r2SCAN gives the (0 1 0) facet of Rb$_{2}$PdO$_{2}$ (space group #36) (t$_{film}$ = 22.3 Å) a VBM depth below vacuum of 1.8 eV. MS0 predicts that a neutral Si antisite on the Sn site (Si$_\text{Sn}$) (next to 1 C) in Sn$_{2}$Si$_{4}$C$_{3}$Ge$_{3}$ (space group #1) (relative to the pure elements, supercell of 24 atoms) (remark: doubtful: it includes the strain energy of another functional's geometry) has an energy of formation of -0.9 eV. PET-OMat-S (machine-learned potential) gives the (1 1 0) facet of BeH$_{2}$ (space group #122) (t$_{film}$ = 11.1 Å) a specific surface energy of 0.9 J m-2. HSE06 predicts that a Bi-on-In substitution (Bi$_\text{In}$) (11-fold site) in Ni$_{2}$In$_{3}$ (space group #164) (on 1 of 18 sublattice sites) has a substitution energy of 0.7 eV. HSE06 gives Ba$_{6}$Ni$_{5}$O$_{15}$ (space group #155) (remark: doubtful: it includes the strain energy of another functional's geometry) a formation energy per atom of -1.9 eV per atom. PET-OMat-S (machine-learned potential) predicts that a neutral Ru monovacancy (V$_\text{Ru}$) (12-fold site) in Zr$_{4}$Ru$_{7}$Ge$_{6}$ (space group #229) (relative to the pure elements, supercell of 34 atoms) has an energy of formation of 1.5 eV. r2SCAN gives Sr$_{3}$Pt$_{4}$Zn$_{4}$ (space group #71) (remark: doubtful) a DOS within ~0.4 eV of E$_{F}$ of 0.324 states/eV per atom. AM05 gives the (110) surface of YScN2 (space group I41/amd) (9.9 Å film) a theoretical lowest direct bandgap of 0.840 eV. HSE03 predicts that a La-on-Y substitution (La$_\text{Y}$) in Ba$_{2}$YPdO$_{6}$ (space group #225) (on 1 of 4 sublattice sites) has a DOS within ~0.4 eV of E$_{F}$ of 0.786 states/eV per atom. r2SCAN gives Hf6VC7 (space group C2/m) a DOS within ~0.4 eV of E$_{F}$ of 0.214 states/eV per atom. r2SCAN gives MgSnP$_{2}$O$_{8}$ (space group #12) a photon energy at which the absorption coefficient reaches 10 μm⁻¹ of 5.540 eV, a 589 nm reflectivity of 6.851 %, an optical constant n at 589 nm of 1.709, an optical extinction coefficient at a wavelength of 589 nm of 0.000, an optical constant n at 193 nm of 1.872 and an optical extinction coefficient at a wavelength of 193 nm of 0.220. r2SCAN gives Ta$_{3}$TiCu$_{6}$Ga$_{2}$ (space group #8) a formation energy per atom of 0.0 eV per atom. HSE06 gives the (1 0 0) facet of Ba$_{2}$UCuO$_{6}$ (space group #87) (t$_{film}$ = 11.4 Å) a VBM depth below vacuum of 5.6 eV. r2SCAN predicts that TaNb$_{3}$W$_{8}$ (space group #8) has a formation energy per atom of -0.1 eV per atom. r2SCAN gives a Pt-on-Si substitution (Pt$_\text{Si}$) in scheelite-type ZrSiO$_{4}$ (on 1 of 8 sublattice sites) (remark: doubtful: the cells may differ in a second way, such as a distortion that only some of them made, so their differences needn't come from the stated change) a mean dopant-site bond length (CN = 4) of 1.955 Å. HISS gives CaAg$_{2}$GeF$_{8}$ (space group #65) (remark: doubtful) a hole conductivity effective mass (directional harmonic mean) of 7.351 m_0.